First-principles data

gas-phase ligand exchange Ru(acac)2(CO)2 + Si2H6 → RuH(acac)(CO)2 + CH3C(O)CHC(CH3)OSiH2SiH3, acac: acetylacetonate by PBE0-D3(BJ)//ωB97X-D3(BJ) (remark: not checked against measurements; part of the path wasn't followed, so the barrier may be higher) => activation enthalpy at 298 K relative to the separated reactants on the singlet surface 98.4 kJ mol⁻¹
neodymium-doped wurtzite GaN (4.17% of cation sites), stress-free, one quasi-random Ga46Nd2N48 cell, single domain by r²SCAN+rVV10 (remark: not checked against measurements) => piezoelectric coefficient e33 0.85 C/m2, piezoelectric coefficient e31 -0.45 C/m2, piezoelectric coefficient e15 -0.34 C/m2, piezoelectric modulus e31,f of a laterally clamped film -0.69 C/m2
low-density non-crystalline InGaZnO4 (mass density 5.24 g/cm³), O atom (bonded to 2 In and 2 Zn; 3.68 Å from the defect) at an O vacancy (charge 0; the missing O was bonded to 1 In, 1 Ga and 1 Zn; nearest metals In at 1.4 Å, Ga at 1.4 Å, Zn at 2.6 Å, Zn at 3.4 Å and Zn at 3.5 Å) by LAK on r²SCAN geometries (remark: such values missed their lab check; a learned potential made the glass) => NQCC C_Q for ¹⁷O 1.86 MHz
monoclinic (P21/c) Hf0.5Zr0.5O2 with Ca on 3.12% of the cation sites and compensating vacancies on 1.56% of the O sites, clamped to the polar phase's (111) plane at 0% biaxial strain, in its own lowest orientation, one quasi-random Zr16Hf15CaO63 cell by r²SCAN+rVV10 (remark: not checked against measurements; the monoclinic phase is strongly distorted) => shortest axis of the pseudocubic unit cell 5.077 Å, intermediate pseudocubic lattice parameter 5.175 Å, length of the longest pseudocubic cell edge 5.393 Å